Simulation summary

Ir₂HgO₆ (P-31m, No. 162), V_Ir⁰ center, supercell of 27 atoms / TASK (remark: doubtful) / N(E) within ~0.4 eV of EF 0.405 states/eV per atom / spin polarization P close to the Fermi level 30.51 % / total spin moment per cell 1.734 μB / maximum local spin moment 0.887 μB
Hf3In4 (P4/mbm) / HSE06 / N(E) within ~0.4 eV of EF 0.511 states/eV per atom
LaPd4P2 (P42/mnm), Te substituting for P, 1 in 8 / OFR2 / N(E) within ~0.4 eV of EF 0.630 states/eV per atom
Sc₅ZrRh₄ (P4/mmm, No. 123), Y_Sc center (site 1 of 3), 1 out of 20 / GAM / N(E) within ~0.4 eV of EF 0.711 states/eV per atom
MnFeSi₄ (P4/mmm, No. 123), Ge_Si center (next to 4 Mn and 1 Si), 1 out of 36 / HSE06 / N(E) within ~0.4 eV of EF 0.119 states/eV per atom / spin polarization P close to the Fermi level 38.23 % / total spin moment per cell 7.96 μB / maximum local spin moment 1.318 μB
V₂Pd₅ (C2/c, No. 15) / HISS / N(E) within ~0.4 eV of EF 0.274 states/eV per atom / spin polarization P close to the Fermi level 14.95 % / maximum local spin moment 2.448 μB
Ca₂RuSi₂ (C2/m, No. 12) / r²SCAN / N(E) within ~0.4 eV of EF 0.490 states/eV per atom
Zr₇C₂N₅ (P-1, No. 2), P_N center (site 1 of 3), 1 out of 10 / r²SCAN / N(E) within ~0.4 eV of EF 0.295 states/eV per atom
WC-type ZrSe, Oᵢ⁰ center, supercell of 54 atoms / r²SCAN / N(E) within ~0.4 eV of EF 0.151 states/eV per atom
Hf4TaSe10 (P-3m1) / r2SCAN+D3(BJ)-ATM / N(E) within ~0.4 eV of EF 0.209 states/eV per atom
GdRuO4 (P21/c) / GGA-PBEsol (remark: not the ground state) / N(E) within ~0.4 eV of EF 0.603 states/eV per atom / spin polarization P close to the Fermi level 0.93 % / maximum local spin moment 6.828 μB
RuRh₄Pt₇ (P-3m1, No. 164), Pd_Rh center (site 1 of 2), doped with 25% palladium / HISS / N(E) within ~0.4 eV of EF 0.974 states/eV per atom